Simulation summary

tetragonal (P42/nmc) Hf0.5Zr0.5O2 with Ge on 3.12% of the cation sites and uncompensated vacancies on 1.56% of the O sites (stress-free, one quasi-random Zr16Hf15GeO63 cell) was studied in HSE06 on r²SCAN+rVV10 geometries (remark: not checked against measurements; the tetragonal cell is distorted, and is tetragonal only on average), where its energy of the highest filled state with respect to the polar Pca2_1 phase's, with the anions as the alignment reference equals 0.22 eV and its CBM relative to the polar Pca21 phase's CBM, anion-aligned equals 0.35 eV. The reaction LaCp3 → C15H14La* + H* (by C-H scission; LaCp3 = tris(cyclopentadienyl)lanthanum) on bare W(110) (1.13 nm² cell) was studied in r²SCAN+rVV10 (remark: crowded by its periodic images), where its d_TS(C–H) of the bond cleaved in the reaction equals 1.45 Å, its lower bound on the imaginary frequency of the transition state equals 910 cm-1 and its zero-point correction to the TS energy referenced to the separated reactants equals -0.28 eV. Within transition-state theory on r²SCAN-D4//PBE0-D3(BJ), the gas-phase reaction AsH2(NCO) → AsH + HNCO (remark: not checked against measurements; the products need a change of spin) is found to have a log10 k_uni (s⁻¹) in the high-pressure limit at 200 °C of -9.0, a log10 k_uni (s⁻¹) in the high-pressure limit at 300 °C of -5.0 and a log10 k_uni (s⁻¹) in the high-pressure limit at 400 °C of -2.2. Within transition-state theory on optB88-vdW//r²SCAN+rVV10, the reaction Hf(NMe2)4 → C8H23HfN4* + H* (by C-H scission; Hf(NMe2)4 = tetrakis(dimethylamido)hafnium) at a full inhibitor layer of acetic acid (bound by AcOH → C2H3O* + O* + ½ H2; 3.9 per nm²), less one molecule per cell, on clean (110) facet of Mo (1.54 nm² slab cell, gas phase at 10 Pa) (remark: not checked against measurements; an unconfirmed saddle; assumes that the H is carried off; with estimated vibrations) is found to have a log10(net TOF / s⁻¹) at 150 °C, without competing reactions of 4.1, a log10(net TOF / s⁻¹) at 250 °C, without competing reactions of 4.1 and a log10(net TOF / s⁻¹) at 350 °C, without competing reactions of 4.0. Within RPBE on r²SCAN geometries, the intrinsic SF on (111) in a disordered face-centred cubic Cu0.833Ni0.167 alloy (without solute segregation) (remark: the same calculation in r2SCAN missed its lab check) is found to have a planar fault energy of 56.6 mJ/m². Within r²SCAN-D4/SMD//B3LYP-D4, the cleavage of the In–P bond by aqueous OH⁻ in the In(OH)2(H2O)-PH2 cluster model of InP (hydrolysis in 1 M etchant with 3 extra explicit solvent waters) (remark: this method missed its lab check; the change with temperature is unreliable; the metal has fewer neighbors than in many solids, so may react far more easily than its film; the metal may hold too few waters; ωB97M-V's barriers on metals are below measured ones) is found to have a log10 k (Eyring, per bond, k in s⁻¹, 80 °C, 1 M etchant) of -3.8. An ordered alloy with Sb on 1 of 16 Si sites in Si (Fd-3m) (neutral Si15Sb cell of symmetry F-43m, in shear on (111) along [11-2], other stresses relaxed) was studied in RPBE, where its shear stress (true) at 42% applied shear strain equals 6.46 GPa and its shear stress (true) at 45.5% applied shear strain equals 6.17 GPa. Ta(NH)F_ads → Ta(HF)N_ads on TaN(10-11) (ε phase, N surface termination) was studied in r²SCAN+rVV10//rev-vdW-DF2 (remark: the same calculation in rev-vdW-DF2 missed its lab check; no saddle, and the path may rise further; the top lies below the separated reactants or products), where its energy barrier of the proposed pathway from the adsorbed reactant equals 2.86 eV. Lu-doped monoclinic HfO2 (P21/c) with Lu on 12.5% of cation sites and charge-compensating vacancies on 3.12% of O sites (cell and ions relaxed to zero stress, single Hf28Lu4O62 SQS cell) was studied in PBEsol (remark: not checked against measurements), where its ΔE relative to the polar Pca2_1 phase equals -42.7 meV per formula unit. Cu2Al3 (P-3m1, no. 164) (no deviation from stoichiometry) was studied in PBEsol + transition-state theory with r²SCAN vibrations (remark: the same calculation in r2SCAN missed its lab check on diffusion in compounds; a lower path may exist), where its E_a(Al, ∥ c, 300 °C) for net transport, non-tracer equals 1.18 eV, its base-10 logarithm of the net-transport diffusion coefficient of aluminum along [001], as distinct from its tracer value, in cm²/s at 100 °C equals -17.9, its base-10 logarithm of the net-transport diffusion coefficient of aluminum along [001], as distinct from its tracer value, in cm²/s at 300 °C equals -12.4 and its base-10 logarithm of the net-transport diffusion coefficient of aluminum along [001], as distinct from its tracer value, in cm²/s at 400 °C equals -10.8. [HfF7]³⁻ in aqueous solution (capped trigonal prismatic, singlet) was studied in B3LYP-D4/C-PCM with no outer waters, where its zero-point energy equals 29.6 kJ mol⁻¹, its harmonic Hf–ligand symmetric stretching frequency equals 497 cm-1 and its coordination number of Hf equals 7. An O atom (bonded to 1 In and 2 Ga at 1.82 to 2.24 Å) in low-density a-InGaZnO4 model with ρ = 5.24 g·cm⁻³ (pristine structure from quench run 6) was studied in r²SCAN with semicore states (remark: such values missed their lab check; a learned potential made the glass), where its ¹⁷O C_Q equals 5.06 MHz.